Computed values

LiNa2CuO2 [I4/mmm] | PET-MAD-S 1.6+D3(BJ) (machine-learned potential) | bulk modulus: 56 GPa
monoclinic TiS2Br2 [C2/m] | rVV10 | bulk modulus: 26 GPa
orthorhombic MoV2TaC4 [Pmm2] | DFT-PBEsol | bulk modulus: 333 GPa
CdSc4C2S [P-6m2] | DFT-PBEsol | bulk modulus: 94 GPa
MgZrIrMn [F-43m] | DFT-HSE06 | bulk modulus: 132 GPa
cubic TiFeIrZn [F-43m] | MACE-MPA-0 (machine-learned potential) | bulk modulus: 184 GPa
monoclinic BaSrMgAs2 [Cm] | MACE-MPA-0 (machine-learned potential) | bulk modulus: 36 GPa
tetragonal La2PtMgN [P4/mmm] | DFT-PBEsol | bulk modulus: 92 GPa
tetragonal Zr4Nb3 [I4/mmm] | PET-OMat-S (machine-learned potential) | bulk modulus: 100 GPa
tetragonal MgAg2SnS4 [P-42m] | PET-OMat-S (machine-learned potential) | bulk modulus: 51 GPa
orthorhombic ordered Rb0.5Cs0.5O3 [Cmmm] | MACE-MPA-0 (machine-learned potential) (remark: doubtful: it relaxed to a cell whose proportions differ from the given one's by over 8%) | bulk modulus: 15 GPa
cubic Ca6AlPbO2 [Fm-3m] | DFT-HSE06 | bulk modulus: 55 GPa
Ir3Ni3Ge2Si [P-62m] | MACE-MPA-0 (machine-learned potential) | bulk modulus: 228 GPa
hexagonal CaRh3InGe [P-6m2] | DFT-HSE06 | bulk modulus: 126 GPa
BTeF [P3m1] | PET-MAD-S 1.6+D3(BJ) (machine-learned potential) | bulk modulus: 33 GPa
Zr2ZnIn [Cmmm] | DFT-PBEsol | bulk modulus: 107 GPa